Computed values

Crystal  Symmetry  System  Method  Average volume per atom [Å3/atom]
Zr2ZnO  Cmcm  -  PBEsol  15.0
tetragonal IrNiSi  P4/nmm  3 GPa  PET-OMat-S (machine-learned potential)  12.4